Calculated properties

Within r2SCAN, interstitial As in zinc-blende GaP (space group F-43m) (charge -1) is found to have a d(As–Ga) for the 3rd nearest Ga atom of 2.91 Å, an As–Ga stretching force constant for the 3rd nearest Ga atom of 1.5 eV/Å², a separation of arsenic from its 2nd nearest neighbouring phosphorus atom of 3.03 Å and a radial As–P force constant k_r (2nd closest neighbouring P atom) of 1.5 eV/Å².